Simulation summary

Task: estimate the a mean-field microkinetic model on r2SCAN+rVV10//rev-vdW-DF2 (worse than guessing on published processes) result for thermal ALD of Ru on Ru(0001) from Ru(CO)5, then CH3CH2OH (doses: 10 Pa for 2 s then 100 Pa for 10 s, with 5 s purges) (remark: this model missed its lab check; the model has no sink for the precursor's carbon, so any that stays limits growth; unlimited, CVD-like growth from an endless supply of gas, with solid C favoured).
Answer: net Ru atom uptake per ALD cycle at 100 °C 1.6 atoms/nm², net Ru atom uptake per ALD cycle at 200 °C 150 atoms/nm², net Ru atom uptake per ALD cycle at 300 °C 19000 atoms/nm² and net Ru atom uptake per ALD cycle at 400 °C 130000 atoms/nm²